compound; system; functional; remark; Mn impurity moment [μB]
manganese occupying aluminum sites at a Σ7 (321)/[1̄11] symmetrical tilt boundary in RuAl with the CsCl structure; segregant areal density 1.0 nm^-2; GGA-PBEsol; the solute's site lies off the boundary plane; 2.54
Σ5 (310)[001] symmetric tilt grain boundary in fluorite CoSi₂ with Mn at the Si site; segregant areal density 1.12 nm^-2; GGA-PBEsol; a lower structure may exist; 3.18
Mn replacing Ni at a (011) twin boundary in NiSi (MnP-type); segregant areal density 1.51 nm^-2; DFT-LDA; the functionals differ on the solute's moment; 0.00
Mn at the Σ9 (114)[1-10] symmetric tilt grain boundary in fcc Ir; substituting for Ir, 3.19 solute atoms per nm²; GGA-PBEsol; a lower structure may exist; 3.40
Mn at the Σ3 (112) symmetric tilt boundary with a [11̄0] tilt axis in fcc copper; replacing Cu, 6.39 solute atoms per nm²; GGA-PBEsol; -; 3.32